At the HSE06-D3//r2SCAN+rVV10 level, 3-hexyne adsorbed on dried amorphous SiO2, with strained, exposed Si and 1.4 free OH per nm² (coverage 0.69 per nm², intact) (remark: the same calculation in r2SCAN+rVV10 missed its lab check; one small patch, and a learned potential made the glass; the surface is metastable, as it has a lower form; at best metastable, as a reacted form is lower in r2SCAN+rVV10) shows an Ead (negative values indicate attraction to the surface) of -0.90 eV. At the ωB97M-V//r2SCAN+rVV10 level, HF adsorbed on F-terminated Si(111), with one F on each top Si atom (coverage 0.87 per nm², intact) (remark: not checked against measurements; an idealized termination) shows an Ead (negative values indicate attraction to the surface) of -0.14 eV. According to rev-vdW-DF2//r2SCAN+rVV10, the reaction O-H* + Mo(NtBu)2(NMe2)2 → O-Mo(NtBu)2(NMe2)* + HNMe2 (first ligand exchange) on hydroxylated α-Al2O3(0001), with 15.3 bridging OH per nm² (1.37 nm² cell) (remark: not checked against measurements; includes a rearrangement after desorption; other bonds change too) has a desorption energy E_des (gaseous product) of -0.76 eV. According to LAK ΔSCF on r2SCAN geometries, a Zn atom (neighbours O at 1.91, 1.94, 2.00 and 2.03 Å; nearest metal Ga at 2.90 Å; 2.27 Å from the defect) at an O vacancy (charge +2; the missing O was bonded to 1 In and 2 Zn; nearest metals Zn at 2.2 Å, Zn at 2.3 Å, In at 2.4 Å, Zn at 3.1 Å and In at 3.1 Å) in amorphous phase of In-Ga-Zn-O with 2:1:3 cation stoichiometry (remark: not checked against measurements; a learned potential made the glass; without the cell's charged background, about 0.2 eV higher per unit of positive charge) has a core-electron binding energy shift ΔCEBE of Zn 2p from the Zn mean in the defect-free film of 0.12 eV. According to rev-vdW-DF2//r2SCAN+rVV10, the reaction B(CH3)3(g) → B(CH3)2* + CH3* (dissociative adsorption) at two neighbouring atoms of a step's edge (bare Si and bare Si) on 4H-SiC(0001̄) with bilayer-height steps and H termination away from the reaction site (2.62 nm² cell) (remark: not checked against measurements; a structure isn't fully relaxed; its electronic state is in doubt) has an adsorption energy prior to reaction, negative for binding of -1.21 eV and a reaction energy from separated reactants to product of -2.41 eV. At the DFT (r2SCAN) level, a Ga atom (neighbours O at 1.85, 1.85 and 1.88 Å; nearest metal Zn at 2.69 Å; 1.95 Å from the defect) with the most spin in its sphere at an O vacancy (charge +1; the missing O was bonded to 1 In, 1 Ga and 1 Zn; nearest metals Zn at 1.9 Å, Ga at 2.0 Å, In at 2.6 Å, Ga at 2.6 Å and In at 2.9 Å) in InGaZnO₄ in the amorphous phase (remark: not checked against measurements; a learned potential made the glass; it may ionize in a larger cell; this method's Ga and In couplings were 30 to 70% too small in two measured radicals; the isotropic part lacks core polarization; this form is never the stable one in HSE06) shows an isotropic average Tr(A)/3 of the ⁶⁹Ga hyperfine tensor of 2010 MHz, a ⁶⁹Ga principal HFCC (smallest in magnitude) of 1937 MHz, a ⁶⁹Ga HFC tensor principal value of intermediate magnitude of 1938 MHz and a ⁶⁹Ga hyperfine principal value (largest in magnitude) of 2154 MHz. According to B3LYP-D4/C-PCM, the third transition state in the aqueous cleavage of the Mo-O bond of MoO2(OH)-OMoO2OH (a cluster model of MoO3) by two HF (3 further explicit waters, etchant at 1 mol/L, its parts already together, a path on which the metal first binds the new group; at this point: H transfer) has a r(Mo–O_leaving) of 2.249 Å and an imaginary frequency magnitude of 722 1/cm. At the hybrid DFT (HSE06) level, Ti on Zr's site in HfZrO4 [Cmmm] shows a minimum Ti–O interatomic distance in charge state +2 of 1.83 Å, a displacement of Ti from the lattice site in charge state +2 of 0.32 Å, a minimum Ti–O interatomic distance in charge state -1 of 2.03 Å, a displacement of Ti from the lattice site in charge state -1 of 0.02 Å, a minimum Ti–O interatomic distance in charge state -2 of 2.16 Å and a displacement of Ti from the lattice site in charge state -2 of 0.00 Å. At the r2SCAN+rVV10 level, tetragonal (P42/nmc) ZrO2 with Ca on 9.38% of the cation sites and compensating vacancies on 4.69% of the O sites (stress-free, one quasi-random Zr29Ca3O61 cell) (remark: this method missed its lab check) shows a ⟨ε^S⟩, static relative permittivity of 34.9, a smallest principal component of the clamped static dielectric tensor of 27.0, a middle principal static relative permittivity at fixed strain of 34.7 and a largest principal static relative permittivity ε^S of 43.1. At the PBE0-D3(BJ)//ωB97X-D3(BJ) level, the gas-phase dissociative ionization e⁻ + InBr3(PMe3) → InBr3⁺ + PMe3 + 2 e⁻ (remark: not checked against measurements) shows a 0 K thermochemical limit for the reaction of 11.56 eV. At the DLPNO-CCSD(T)/CBS//B3LYP-D4 plus ωB97M-V/SMD solvation with no outer waters level, the anation of [GaCl₂(H₂O)₄]⁺ by Cl⁻ to form [GaCl₃(H₂O)] + 3 H₂O in aqueous medium (remark: the same calculation in ωB97M-V/SMD missed its lab check; the method's mean absolute error on like measurements is 9.5 log units) shows a log K for binding at 25 °C of 15.2. According to one-shot HSE06 on r2SCAN+rVV10 orbitals and geometries, a free-standing (001) film of 2 cation layers cut from tetragonal (P42/nmc) HfO2 (indexed on a 3.6 × 3.6 × 5.2 Å cell, bare, held to its symmetry) (remark: not checked against measurements) has an E(parent bulk) − E(monoclinic P21/c bulk) of 155.5 meV per cation.